* gas-phase conversion of Al(CH3)2Cl to Al(CH3)ClI via protonolysis by HI with release of CH4: PW6B95-D3(BJ)//ωB97X-D3(BJ) (remark: the same calculation in ωB97M-V missed its lab check on activation energies) enthalpy of the singlet transition state relative to the separated reactants at 298 K 8.0 kJ/mol